We ran HSEsol on UBi2O6(11-20) surface (No. 164) (7.7-Å-thick slab) and found that its ionisation energy is 6.07 eV. When the (110) surface of ScNbO4 (C2/m) (7.4 Å film) is calculated with HSE06, the ionisation energy is 8.03 eV. When ZnSeF(100) surface (No. 5) (10.2-Å-thick slab) is calculated with HSE06, the ionisation energy is 6.27 eV. We ran r²SCAN+D3(BJ) on a sheet of VTe2 (R3m) (2 layers) (remark: doubtful) and found that its ionisation energy is 5.17 eV. When YScCSe(11-20) surface (No. 160) (8.9-Å-thick slab) is calculated with HSE06, the ionisation energy is 4.19 eV. When the (100) surface of CdBiS2Cl (C2/m) (12.7 Å film) is calculated with PBEsol, the ionisation energy is 4.96 eV. We ran EV93 on Te substituting for Se (site 4 of 5) in a sheet of Ga6Se5S (1 in 15) (remark: doubtful) and found that its ionisation energy is 5.56 eV. When Ca2ZnNAs(100) surface (No. 11) (12.7-Å-thick slab) is calculated with r2SCAN, the ionisation energy is 2.40 eV. When the (010) surface of Cu2GeS3 (Cmc21) (9.6 Å film) is calculated with r²SCAN+rVV10, the ionisation energy is 5.11 eV. We ran r²SCAN+D3(BJ) on a 2D sheet of TiP2O6F2 (No. 164) (thickness 1 layer) and found that its ionisation energy is 8.16 eV. When a 2D sheet of AsSe2 (No. 12) (3 monolayers) is calculated with rVV10, the ionisation energy is 4.86 eV. We ran HSE06 on the (100) surface of Ga3N2P (C2) (10.1 Å film) and found that its ionisation energy is 6.17 eV. We ran HSE06+D3(BJ) on a 2D sheet of VPt3S2Se6 (No. 6) (thickness 1 layer) and found that its ionisation energy is 5.95 eV. We ran r2SCAN on ordered Rb0.5Na0.5HgBr3(11-20) surface (No. 148) (10.7-Å-thick slab) (remark: doubtful: the cells may differ in a second way, such as a distortion that only some of them made, so their differences needn't come from the stated change) and found that its ionisation energy is 7.04 eV. When a 2D sheet of ordered Zr0.75Ti0.25S2 is calculated with PBEsol, the ionisation energy is 6.21 eV. When Ga2AlP3(010) surface (No. 9) (17.3-Å-thick slab) is calculated with PBEsol, the ionisation energy is 5.42 eV. We ran HISS on ordered Mg2Si0.25Sn0.75(111) surface (No. 221) (3.8-Å-thick slab) and found that its ionisation energy is 3.93 eV. When ScAgF4(110) surface (No. 14) (9.7-Å-thick slab) is calculated with PBEsol, the ionisation energy is 6.57 eV. When Na6MgSn2(001) surface (No. 12) (9.2-Å-thick slab) is calculated with HSE06, the ionisation energy is 2.90 eV. When K5AuI4(100) surface (No. 139) (9.8-Å-thick slab) is calculated with HSEsol, the ionisation energy is 5.31 eV. When ordered Sn0.5Ge0.5(10-10) surface (No. 186) (11.2 Å layer with hydrogen surface passivation) is calculated with PBEsol, the ionisation energy is 4.35 eV. When MgTl2SiTe4(100) surface (No. 121) (8.3-Å-thick slab) is calculated with LDA, the ionisation energy is 5.61 eV. When Ge_P in a sheet of CaPS3 (1 in every 6 substituted) is calculated with N12-SX (remark: doubtful: the cell's symmetry or starting geometry may have kept it from a lower structure), the ionisation energy is 7.30 eV. When La2YSb2(101) surface (No. 127) (7.7-Å-thick slab) is calculated with r2SCAN, the ionisation energy is 3.20 eV. When orthorhombic CsMnO4(001) surface (No. 62) (4.0-Å-thick slab) is calculated with HISS+SOC, the ionisation energy is 8.91 eV. We ran TASK on the (010) surface of Cs2Li3At5 (C2/m) (4.8 Å film) and found that its ionisation energy is 6.22 eV. We ran optB88-vdW on a 2D sheet of Sn2PtS6 (No. 12) (2 monolayers) and found that its ionisation energy is 6.39 eV. We ran r²SCAN+D3(BJ)-ATM on SrLaCuTe3(010) surface (No. 11) (6.6-Å-thick slab) and found that its ionisation energy is 4.35 eV. When ordered Cd0.5Zn0.5S0.5Se0.5(100) surface (No. 31) (4.0-Å-thick slab) is calculated with HSE06, the ionisation energy is 6.73 eV. When a sheet of TiSn2S6 (R-3) (1 layer) is calculated with HSE06+D3, the ionisation energy is 7.39 eV. We ran r2SCAN on La2Y4Sn3O2(101) surface (No. 139) (9.1-Å-thick slab) and found that its ionisation energy is 2.63 eV. We ran TASK on a thin (11-20)-oriented layer of KScSe2 (~14 Å thick, indexed on the ordered crystal's axes, outermost K replaced by Cs) and found that its ionisation energy is 3.60 eV.